gaseous SnF2Cl2, name: dichlorodifluorotin; binary-encounter-Bethe (BEB) theory on Hartree-Fock orbitals with an ωB97M-V threshold (remark: not checked against measurements); total ionisation cross section σ_ion for 200 eV electrons 8.23 Å²; total ionisation cross section σ_ion for 500 eV electrons 5.02 Å²; total ionisation cross section σ_ion for 1000 eV electrons 3.09 Å²
gaseous SeF5, name: selenium pentafluoride; binary-encounter-Bethe (BEB) theory on Hartree-Fock orbitals with an ωB97M-V threshold (remark: not checked against measurements); total ionisation cross section σ_ion for 200 eV electrons 6.76 Å²; total ionisation cross section σ_ion for 500 eV electrons 4.59 Å²; total ionisation cross section σ_ion for 1000 eV electrons 2.96 Å²
gaseous AlHFCl, name: chlorofluorohydridoaluminium; binary-encounter-Bethe (BEB) theory on Hartree-Fock orbitals with an ωB97M-V threshold (remark: not checked against measurements); total ionisation cross section σ_ion for 200 eV electrons 5.28 Å²; total ionisation cross section σ_ion for 500 eV electrons 3.14 Å²; total ionisation cross section σ_ion for 1000 eV electrons 1.91 Å²
gaseous CrO2F2, name: difluorodioxochromium; binary-encounter-Bethe (BEB) theory on Hartree-Fock orbitals with an ωB97M-V threshold (remark: not checked against measurements; its ionization threshold is unsure; Hartree-Fock's electronic state may differ from DFT's); total ionisation cross section σ_ion for 200 eV electrons 6.31 Å²; total ionisation cross section σ_ion for 500 eV electrons 4.26 Å²; total ionisation cross section σ_ion for 1000 eV electrons 2.74 Å²
gaseous SeO2Cl2, name: dichlorodioxoselenium; binary-encounter-Bethe (BEB) theory on Hartree-Fock orbitals with an ωB97M-V threshold (remark: not checked against measurements); total ionisation cross section σ_ion for 200 eV electrons 9.00 Å²; total ionisation cross section σ_ion for 500 eV electrons 5.41 Å²; total ionisation cross section σ_ion for 1000 eV electrons 3.31 Å²
gaseous AgF2, name: silver difluoride; binary-encounter-Bethe (BEB) theory on Hartree-Fock orbitals with an ωB97M-V threshold (remark: not checked against measurements; Hartree-Fock's electronic state may differ from DFT's); total ionisation cross section σ_ion for 200 eV electrons 5.84 Å²; total ionisation cross section σ_ion for 500 eV electrons 3.91 Å²; total ionisation cross section σ_ion for 1000 eV electrons 2.51 Å²
gaseous ReO3Cl, name: chlorotrioxorhenium; binary-encounter-Bethe (BEB) theory on Hartree-Fock orbitals with an ωB97M-V threshold (remark: not checked against measurements; Hartree-Fock's electronic state may differ from DFT's); total ionisation cross section σ_ion for 200 eV electrons 8.47 Å²; total ionisation cross section σ_ion for 500 eV electrons 5.30 Å²; total ionisation cross section σ_ion for 1000 eV electrons 3.30 Å²
gaseous PbCl4, name: lead tetrachloride; binary-encounter-Bethe (BEB) theory on Hartree-Fock orbitals with an ωB97M-V threshold (remark: not checked against measurements; too low, as an outer core shell is left out); total ionisation cross section σ_ion for 200 eV electrons 11.2 Å²; total ionisation cross section σ_ion for 500 eV electrons 6.37 Å²; total ionisation cross section σ_ion for 1000 eV electrons 3.81 Å²